{"compound": "C15 CaIr2", "method": "r2SCAN", "Ca 3d partial density of states at the Fermi level per eV per Ca atom": 0.077, "Ir 5d partial density of states at the Fermi level per eV per Ir atom": 0.81}
{"compound": "Mn3PdS6", "space_group": "R-3, rhombohedral", "method": "r2SCAN", "Mn 3d partial density of states at the Fermi level per eV per Mn atom": 0.23, "Pd 4d partial density of states at the Fermi level per eV per Pd atom": 0.24, "S 3p partial density of states at the Fermi level per eV per S atom": 0.20}